Calculated properties

We ran MS-B86bl on Ti2Si2O7 in No. 12 (uniaxially strained by +1.5% along [010]) and found that its D(E) averaged from about 0.4 eV below to about 0.4 eV above EF is 0.347 states/eV per atom, its spin polarization near EF is 99.89 % and its largest single-site spin moment (m_max) is 0.912 μB.
We ran r2SCAN-L on Cr2MnGeS6 in No. 146 (R3 ordering, 25% unlike pairs) and found that its D(E) averaged from about 0.4 eV below to about 0.4 eV above EF is 0.344 states/eV per atom, its spin polarization near EF is 36.30 % and its largest single-site spin moment (m_max) is 4.000 μB.
We ran vdW-DF-C09 on NiCoFePd in No. 47 (at p = 3 GPa) (remark: doubtful: the run may have ended in a false, metastable or unconverged electronic or spin state) and found that its D(E) averaged from about 0.4 eV below to about 0.4 eV above EF is 1.360 states/eV per atom, its spin polarization near EF is -25.97 % and its largest single-site spin moment (m_max) is 2.787 μB.
We ran HSE06 hybrid DFT on Rh4Y3CeP4 in No. 5 (+2% biaxial strain parallel to (001)) (remark: doubtful: the average over energy may be far from the value at the Fermi level itself, and can even change the other way) and found that its D(E) averaged from about 0.4 eV below to about 0.4 eV above EF is 0.423 states/eV per atom.